First-principles data

## surface-hydroxylated m-HfO₂(1̄11) (2.3 OH_t and 2.3 OH_br per nm²), surface Hf atom (bonded to 6 O, and to Se of the adsorbate; 1.8 Å below the adsorbate-free surface's top heavy atom) beside intact adsorbed H2Se, adsorption density 0.76 nm⁻²
HSE06 ΔSCF on r2SCAN+rVV10 geometries results
remark: its lab check passed, but had no case like this; its calibration, in a metal, may not carry over; at best metastable, as a reacted form is lower; less sure for a transition metal in a compound
Hf 4f7/2 binding energy (referenced to the vacuum level of the adsorbate-free surface, calibrated to one measured line): 21.45 eV